Simulation summary

| compound | symmetry | system | method | energy relative to the Immm ordering with 48% unlike pairs [meV/atom] |
|---|---|---|---|---|
| Sc5In2N7 (scandium indium nitride) | Immm | Immm-type order, 43% pairs of dissimilar atoms | PBEsol | 0.434 |